Computed values

Sn3(PO4)2 (stannous phosphate) (P21/c), (001) surface plane, Sn-terminated, with O beneath | r²SCAN | tensile surface stress averaged over directions: -0.1 N/m
Ag2Ga2Te3Se (C2), vacancy on the Te sublattice, 2a site at (0, 0.71, 0) | DD-RSH-CAM | transition level above valence band (+2/0): 0.45 eV | transition level below conduction band (+2/0): 1.12 eV | transition level above valence band (0/-1): 0.99 eV | transition level below conduction band (0/-1): 0.58 eV | transition level above valence band (-1/-2): 1.17 eV | transition level below conduction band (-1/-2): 0.41 eV